DFT results

At the r²SCAN level, a (100) thin film of BaCuGe3 (about 9 Å thick (on the ordered crystal's own axes), with Au for the outermost Cu) shows a work function of 3.66 eV.
According to HSE06, the (110) surface plane of LaMg5Sr4 in P4/mmm, tetragonal (5.7 Å film) (remark: doubtful: it includes the strain energy of another functional's geometry) has a surface energy of 0.51 J/m².
At the MVS level, the (001) surface plane of Hf2Ir in I4/mmm, tetragonal (15.6 Å film) shows a work function of 4.35 eV.
According to r²SCAN, AuHf2Ta in P4/mmm, tetragonal has a lattice constant a of 3.299 Å, a lattice constant c of 7.228 Å, a density of 15.52 g/cm³, a mean distance to the nearest neighbour of 2.945 Å and a shortest distance between two atoms of 2.940 Å.
According to WC, Cs2SCl4Br2 in I4/mmm has a mean electron effective mass of 0.70 electron masses.
At the r²SCAN level, the (110) surface plane of CoMgSc2 in P4/mmm, tetragonal (4.4 Å film) (remark: doubtful: it includes the strain energy of another functional's geometry) shows a surface energy of 1.28 J/m².
According to r²SCAN+rVV10+SOC, neutral Cu(Pt) (next to 10 Cu and 2 Pt) in Cu5Pt3 in Cmmm, orthorhombic (32-atom cell) has a density of states within about 0.4 eV of the Fermi level of 0.599 states/eV per atom.
According to HSE06, the (010) surface plane of AgCs2CuO4 in Amm2, orthorhombic (5.2 Å film) has a surface energy of 0.11 J/m².
According to HSE06, neutral As(In) (site 5 of 6) in As3GaIn6P4 in Cm, monoclinic (42-atom cell) has a calculated widest gap near the Fermi level of 0.307 eV, a calculated gap between filled and empty levels of 0.307 eV, a net spin moment of the cell of 0.000 μB and a largest spin moment on one atom of 0.000 μB.
According to HSE12, the (100) surface plane of Al2GaInP4 in I-42m, tetragonal (8.4 Å film) has an electron affinity of 3.99 eV.
At the r²SCAN level, the (110) surface plane of AlFe2Mo in Fm-3m, cubic (10.2 Å film) (remark: not the ground state; doubtful) shows a density of states within about 0.2 eV of the Fermi level of 0.945 states/eV per atom, a spin polarisation near the Fermi level of -24.74 % and a largest spin moment on one atom of 1.954 μB.
At the HSE06 level, Cd3Se3SnTe in Fmm2, orthorhombic shows a calculated band gap of 0.00 eV.
According to r²SCAN-L, Zn substituting for Al (site 1 of 2) in Ga4Al2N3P3 in P2 (1 in 8) (remark: doubtful: it includes the strain energy of another functional's geometry) has a substitution energy of 1.74 eV.
Experiment gives bulk CdSe (α, P63mc) a band gap of 1.74 eV (298 K). According to LDA, the (100) surface of CdSe in Pmmn (4.3 Å film) has a calculated smallest direct gap of 1.855 eV.
According to HSE06@PBE, the (010) surface plane of SrSO3 (strontium sulfite) in P21/m, monoclinic (10.5 Å film) has an electron affinity of 1.29 eV.
According to HISS, the (110) surface plane of BiIrTh in F-43m, cubic (12.0 Å film) has a calculated band gap of 0.16 eV.
At the HSE06 level, Ti(V) (site 1 of 3) in GaO8V3 in Cm, monoclinic (16.7% Ti) shows a net spin moment of the cell of 3 μB and a largest spin moment on one atom of 1.026 μB.
According to r²SCAN, a neutral B interstitial in CaCu2Ge in P63/mmc (32-atom cell) has a largest shift of a host atom of 1.021 Å.
According to HSE06, NbNi8 in I4/mmm (remark: doubtful: it includes the strain energy of another functional's geometry) has a formation energy of -0.07 eV per atom.
At the LDA level, the (110) surface plane of Si (silicon) in C2/m, monoclinic (10.8 Å film, hydrogen-capped) (remark: doubtful: it includes the strain energy of another functional's geometry) shows a surface energy relative to the bulk and H2 molecules of -0.022 J/m².
According to r²SCAN, the (10-10) surface of LaVN2 in P3121 (6.4 Å film) (remark: doubtful: it includes the strain energy of another functional's geometry) has a surface energy of 1.49 J/m².
At the r²SCAN level, MgSnZr2 in I4/mmm, tetragonal shows a density of states within about 0.4 eV of the Fermi level of 0.616 states/eV per atom.
According to HSE06, the (11-20) surface plane of CoCu2Ni3 in P3m1, trigonal (6.2 Å film) has a net magnetic moment of 0.78 μB per atom.
According to r²SCAN, Sc4SeSi2Te in P2/m, monoclinic has a density of 4.187 g/cm³, a mean distance to the nearest neighbour of 2.741 Å, a mean distance from Te to its 6 nearest neighbours of 2.925 Å and a mean distance from Se to its 6 nearest neighbours of 2.867 Å.